First-principles data

[BLYP] ZrNbTi2Si4 (#25) (remark: doubtful: it includes the strain energy of another functional's geometry): E_f = -0.25 eV/atom
[PBE+D3(BJ)] In4PAs2Sb (#38): E_f = -0.11 eV/atom
[PW91] ReSeTe (P63mc) (remark: doubtful: it includes the strain energy of another functional's geometry): E_f = 0.09 eV/atom
[PET-MAD-S 1.6 (machine-learned potential)] TaWS4 (#187) (remark: doubtful: it includes the strain energy of another functional's geometry): E_f = -1.06 eV/atom
[AM05] Li2TiMoO6 (#146): E_f = -2.42 eV/atom
[DFT-PBEsol] hafnium carbide (#186) (remark: doubtful: it includes the strain energy of another functional's geometry): E_f = -0.40 eV/atom; vs measured: HfC (B1, Fm-3m): formation enthalpy -230.3 kJ/mol (298 K)
[DFT-PBEsol] Hf3VWC5 (#160): E_f = -0.69 eV/atom
[PBE+D3(BJ)] Mo3WSe8 (#25): E_f = -0.65 eV/atom
[PBE+D3(BJ)] HfZrCl8 (#3): E_f = -1.93 eV/atom
[DFT-PBEsol] HfMoTe4 (#187) (remark: doubtful: it includes the strain energy of another functional's geometry): E_f = -0.44 eV/atom
[DFT (LDA)] W2SSe3 (#156) (remark: doubtful: it includes the strain energy of another functional's geometry): E_f = -0.69 eV/atom
[DFT-PBEsol] RbHg4As3 (P4/mmm): E_f = -0.20 eV/atom
[DFT-PBEsol] Ti3C2Al (P63/mmc): E_f = -0.84 eV/atom
[PBE+D3(BJ)] W2S3Se (#187), P-6m2 site ordering, fraction of unlike pairs = 20%: E_f = -0.84 eV/atom
[r2SCAN+rVV10] ZrNbC2 (#166) (remark: doubtful: it includes the strain energy of another functional's geometry): E_f = -0.92 eV/atom
[DFT-PBEsol] RbWN2F (#123): E_f = -0.84 eV/atom
[PBE+U] Na2Fe2B2O7 (#163): E_f = -2.24 eV/atom
[DFT-PBEsol] CoGe3 (#136) (remark: doubtful: it includes the strain energy of another functional's geometry): E_f = 0.05 eV/atom
[DFT (LDA)] La2Ag4ZnPb (#166): E_f = -0.25 eV/atom
[DFT (LDA)] SrCaZr2O6 (#123) (remark: doubtful: it includes the strain energy of another functional's geometry): E_f = -3.54 eV/atom
[PBE+D3(BJ)] B8N6PAs (#25): E_f = -0.37 eV/atom
[PBE+U] K2V2O5F2 (#15): E_f = -2.60 eV/atom
[DFT-PBE] SrCaTa2O6 (P4/mmm): E_f = -2.80 eV/atom
[MACE-MPA-0 (machine-learned potential)] potassium arsenite (#166): E_f = -1.17 eV/atom
[DFT-r2SCAN] YSc2Al2N5 (R3m): E_f = -1.72 eV/atom
[DFT (LDA)] Sn3S2Se4 (#8) (remark: doubtful: it includes the strain energy of another functional's geometry): E_f = -0.38 eV/atom
[DFT (LDA)] ZrSnS4 (P-3m1) (remark: doubtful: it includes the strain energy of another functional's geometry): E_f = -1.11 eV/atom
[DFT (LDA)] Ag2BiAsSnS6 (P312): E_f = -0.26 eV/atom
[DFT-PBEsol] Co2NiSi6 (#71): E_f = -0.57 eV/atom
[DFT (LDA)] phosphorus pentachloride (#14) (remark: doubtful: it includes the strain energy of another functional's geometry): E_f = -0.76 eV/atom; vs measured: PCl5 (P4/n): formation enthalpy -106 kcal/mol (relative to white phosphorus)
[MACE-MPA-0 (machine-learned potential)] bismuth monoselenide (#186) (remark: doubtful: it includes the strain energy of another functional's geometry): E_f = -0.03 eV/atom; vs measured: BiSe (P-3m1): formation enthalpy -48.1 kJ/mol (298.15 K, direct synthesis calorimetry)
[DFT-r2SCAN] HfZrTi2O8 (#12): E_f = -3.36 eV/atom